Calculations on P on S's site in BaAg2S2 (space group P-3m1) with r²SCAN, against HSE06's band edges yield a dopant's acceptor level above the valence-band top of 0.84 eV and a defect's deepest level, from the nearer band edge of 0.84 eV.
With r²SCAN, against HSE06's band edges, we obtain for S-site P (PS) in Li$_{2}$Zn$_{3}$S$_{4}$ (space group P$\bar{4}$m2) a dopant's acceptor level above the valence-band top of 1.01 eV and a defect's deepest level, from the nearer band edge of 1.01 eV.
Calculations on P on S's site in ZnBeS2 (space group Pna21) with r²SCAN+rVV10, against HSE06's band edges yield a dopant's acceptor level above the valence-band top of 1.21 eV and a defect's deepest level, from the nearer band edge of 1.21 eV.
With r²SCAN+rVV10, against HSE06's band edges, we obtain for S-site P (PS) in B$_{2}$SeS$_{2}$ (space group I4$_{1}$md) a dopant's acceptor level above the valence-band top of 1.32 eV and a defect's deepest level, from the nearer band edge of 1.32 eV.